DFT results

| formula | case | functional | remark | result |
|---|---|---|---|---|
| tungsten on gallium's site with extra fluorine near the interface of amorphous SiO2 on amorphous InGaZnO4, model 2 | 2.5 Å into the amorphous InGaZnO4 from interface 1 | DFT (r2SCAN) | one site in one model; includes a wider rearrangement of the stack; a lower state of another sort isn't counted; not checked against measurements | binding energy of F relative to interstitial F at 7.0 Å into the amorphous InGaZnO4, positive for bound, E_F at the a-InGaZnO4 VBM 1.02 eV |
| amorphous GeSe2 | one HF molecule, at one cell's bottleneck, in a ring of 10 Ge and 10 Se atoms, centred 2.55 Å from the nearest atom of the undisturbed glass, closest contact H to Se 2.11 Å, at the transition state | r2SCAN+rVV10 | a learned potential made the glass | maximum guest harmonic frequency in the frozen-host approximation 3200 cm-1; harmonic wavenumber ν̃ of the 2nd highest guest mode in a rigid glass matrix 680 cm-1; ω_harm of the guest (3rd highest mode, fixed host) 580 cm-1; ω_harm of the guest (4th highest mode, fixed host) 210 cm-1; ω_harm of the guest (5th highest mode, fixed host) 180 cm-1 |
| amorphous InGaZnO_x (In/Ga/Zn molar ratio 2/3/1) | O atom (neighbours Ga at 1.87 Å (which has 4 O), In at 2.09 Å (4 O), In at 2.14 Å (5 O); 2.57 Å from the defect) at an O vacancy with one H 3.3 Å away (charge 0; as H on metal; the missing O was bonded to 2 In, 1 Ga and 1 Zn; the metals nearest to the vacant site are In at 1.9 Å, In at 2.0 Å, In at 2.6 Å, In at 2.8 Å and Ga at 3.4 Å) | LAK on r2SCAN geometries | a learned potential made the glass; this form is never the stable one in HSE06 | s-channel spin population in the atom's projector augmented-wave sphere 0.007 electrons; l = 1 projected spin population in the atom's PAW augmentation sphere 0.074 electrons |
| indium zinc oxide (amorphous, 1 In per 2 Zn) | Zn atom (bonded to 4 O; to 5 O without the defect; 3.80 Å from the defect) at interstitial H (charge -1; as a hydroxyl; nearest metals Zn at 2.4 Å, Zn at 2.4 Å, In at 2.6 Å, In at 2.7 Å and Zn at 2.7 Å) | HSE06 on r2SCAN geometries | such values missed their lab check; a learned potential made the glass; it may ionize in a larger cell; metals trap two of the electrons, and in HSE06 such forms are almost never as stable as charge +1; includes a lasting rearrangement of the glass | ⁶⁷Zn C_Q 24.1 MHz |